DFT results

CoTeI, ultrathin sheet | r²SCAN | conduction band minimum below the vacuum level: 4.21 eV
In3Ga4AsSb6 [P1, No. 1], neutral point defect Vac_Sb (site 2 of 6), 28-site supercell, all Δμ = 0 relative to the elemental phases | WC (remark: doubtful: it includes the strain energy of another functional's geometry) | defect formation enthalpy ΔH_f: 2.06 eV
Ca5Mg4Y [P4/mmm, No. 123], (101) surface plane, 3.8 Å thick film | HSE12s | E_vac − E_F: 3.05 eV
MgSc2Au [P4/mmm, No. 123], neutral point defect Vac_Sc, 32-site supercell, all Δμ = 0 relative to the elemental phases | TM (remark: doubtful: it includes the strain energy of another functional's geometry) | defect formation enthalpy ΔH_f: 1.84 eV
LaRh2NiGa4 [R-3m], (10-10) surface, 3.6 Å film | r²SCAN | near-Fermi-level density of states (DOS, window half-width ≈ 0.2 eV): 0.412 states/eV per atom
ordered PbS0.5Se0.5 [Pmmm, No. 47], neutral point defect Se_Pb (next to 6 Se), 24-atom simulation cell | r²SCAN (remark: doubtful) | total spin magnetic moment of the cell: 0.213 μB | largest single-site spin moment (m_max): 0.078 μB
LiNbO3-type ZnGeO3, point defect Pt_Ge, substituted fraction x = 1/8 | r²SCAN | unit cell dimension a: 5.053 Å | lattice parameter c: 13.14 Å | average distance from the impurity site to the 6 nearest atoms: 2.015 Å | volumetric strain based on volume per atom: 1.621 %
CdZn3S3Se [P3m1], neutral Cd vacancy, 32-atom cell | GGA-PBEsol (remark: doubtful: the moment doesn't fit the electron count, so bands are partly filled on this k-mesh) | total spin magnetic moment of the cell: 0.572 μB | largest single-site spin moment (m_max): 0.080 μB
Sc4GeTe4 [C2/m, No. 12], (110) surface plane, 11.3 Å thick film | r²SCAN | surface energy γ: 1.01 J/m^2
La2CoCuC [P4/mmm, No. 123], neutral point defect Vac_Co, 30-atom simulation cell | GGA-PBEsol | average nearest-neighbor outward relaxation at the defect site: 0.162 Å | greatest distance moved by any host atom: 0.162 Å
Ca4CoNi3O4 [Fmmm] | MACE-MPA-0 (machine-learned potential) | atomic volume: 16.1 Å³ per atom
GeBi4Te7 [P-3m1, No. 164], point defect Mo_Ge, substituted fraction x = 1/4 | GGA-PBEsol (remark: doubtful: it includes the strain energy of another functional's geometry) | substitution energy: 2.08 eV
Sr4RhPt [C2/c, No. 15], (001) surface plane, 8.3 Å thick film | r²SCAN | ⟨d_NN⟩: 2.968 Å | vertical distance between the film's topmost and bottommost nuclei: 6.646 Å | minimum atomic pair distance r_min: 2.797 Å
MgTiAu4, (010) film, about 9 Å thick ({001} on the underlying tetragonal axes), with Hg for the outermost Au | vdW-DF-cx | E_vac − E_F: 4.59 eV
SrSiO3 [Pna21, No. 33], (010) surface plane, 11.3 Å thick film | optB86b-vdW (remark: doubtful: it includes the strain energy of another functional's geometry) | surface energy γ: 0.69 J/m^2
CsKSeF6 [P312, No. 149], neutral point defect Cs_i, 27-atom simulation cell | LDA | calculated largest gap near E_F: 3.577 eV | calculated E_LUMO − E_HOMO: 0.000 eV
Mn2Fe3Ni3 [P4mm] | PBEsol+DMFT | largest local d moment surviving at long times in the paramagnet: 3.405 μB | largest instantaneous d-electron local moment: 3.594 μB
Rb2HgGeSe4 [I-4, No. 82] | GGA-PBEsol | formation energy per atom: -0.68 eV/atom
ordered In0.4Ga0.6Sb [I-4m2, No. 119], (100) surface plane, 8.9 Å thick film | HSE | E_vac − E_VBM: 4.84 eV
Ta2Sn3S2Se8 [P3m1, No. 156] | r²SCAN | near-Fermi-level density of states (DOS, window half-width ≈ 0.4 eV): 0.300 states/eV per atom
K2IrCl2Br4 [C2/m, No. 12] | SevenNet-0 (machine-learned potential) (remark: without LO-TO splitting) | highest phonon wavenumber at q = 0 (without LO–TO splitting): 296 cm^-1
chalcopyrite AgAlTe2, point defect Ta_Al, substituted fraction x = 1/8 | HSE | substitution energy: 2.45 eV
ordered Hg0.5Zn0.5S [I-42d, No. 122] | r²SCAN | unit cell dimension a: 5.686 Å | lattice parameter c: 11.13 Å
MgHfBi [P4/nmm], (100) surface, 4.3 Å film | vdW-DF3-opt1 | E_vac − E_F: 4.03 eV
Ba2LaRuO6 [P-1, No. 2] | r²SCAN (remark: not the ground state) | unit cell dimension a: 6.024 Å | b lattice parameter: 6.026 Å | lattice parameter c: 6.061 Å
WTiC2 [Pmm2, No. 25], neutral point defect Ti_W, 32-site supercell, all Δμ = 0 relative to the elemental phases | PET-MAD-S 1.6 (machine-learned potential) | defect formation enthalpy ΔH_f: -0.16 eV
Ga4Al3AsSb6 [Cm, No. 8], point defect Si_Ga (site 3 of 4), substituted fraction x = 1/12 | r²SCAN | unit cell dimension a: 7.474 Å | b lattice parameter: 4.326 Å | lattice parameter c: 24.64 Å | average distance from the impurity site to the 4 nearest atoms: 2.632 Å | volumetric strain based on volume per atom: 0.231 %
Ta5BGe3 [P63/mcm, No. 193] | r²SCAN | unit cell dimension a: 7.682 Å | lattice parameter c: 5.333 Å
VNbMo2O10 [P4mm, No. 99], neutral point defect Va_O (next to 1 Mo and 1 V), 28-atom simulation cell | LDA | near-Fermi-level density of states (DOS, window half-width ≈ 0.4 eV): 0.259 states/eV per atom | spin polarisation of the electronic states near the Fermi level: 28.38 % | total spin magnetic moment of the cell: 3.423 μB | largest single-site spin moment (m_max): 1.462 μB
Ir8Rh [I4/mmm, No. 139], (100) surface plane, 4.1 Å thick film | r²SCAN | calculated bandgap: 0.00 eV
BaIr2Sn2 [Cmme, No. 67], point defect Rh_Ir (4-fold site), substituted fraction x = 1/12 | r²SCAN | near-Fermi-level density of states (DOS, window half-width ≈ 0.4 eV): 0.579 states/eV per atom
Ca3Pd2Au7 [C2/m], (100) surface, 13.5 Å film | r²SCAN | near-Fermi-level density of states (DOS, window half-width ≈ 0.2 eV): 0.365 states/eV per atom